Calculated properties

adsorbate-free Ru (0001) facet, surface Ru atom (bonded to 9 Ru, and to O of the adsorbate; level with the adsorbate-free surface's top heavy atom; one of 2 alike) beside intact adsorbed MeSO3H, areal coverage of 0.99 per square nanometer by RPBE ΔSCF on r2SCAN+rVV10 geometries (remark: its lab check passed, but had no case like this; at best metastable, as a reacted form is lower) -> ruthenium 3d5/2 electron binding energy below the Fermi level after calibration against a single experimental peak 279.76 eV, E_B(Ru 3d5/2) − E_B(substrate Ru 3d5/2) -0.24 eV
auricupride (Cu3Au), relaxed using the r2SCAN functional by LAK -> Fermi velocity averaged over the Fermi surface 11.1 ×10⁵ m/s